Computed values

Calculations on GeMn₂Se₄ in #121 (-2.4% uniaxial strain along [001], other dimensions held) with DFT (PBEsol) yield an avg. NN distance r_NN of 2.401 angstrom, a minimum first-shell distance around Ge of 2.389 angstrom and a maximum first-shell Ge–neighbour separation r_max of 2.389 angstrom. Calculations on NiIr7 in I4/mmm (on the lattice of NiCu7) with DFT (r2SCAN) yield an avg. NN distance r_NN of 2.497 angstrom and an average of the 12 shortest interatomic distances from the Ir site of 2.520 angstrom. With DFT (PBEsol), we obtain for Ag₄AuEr in #216 (remark: not the ground state) an avg. NN distance r_NN of 2.862 angstrom, a cell parameter a of 7.668 angstrom and an average of the 6 shortest interatomic distances from the Ag site of 2.711 angstrom. Calculations on NS₃Sn in #148 (-3.6% uniaxial strain along [11-20], other dimensions held) with r2SCAN+rVV10 yield an avg. NN distance r_NN of 1.884 angstrom, a minimum first-shell distance around N of 1.684 angstrom and a maximum first-shell N–neighbour separation r_max of 1.695 angstrom.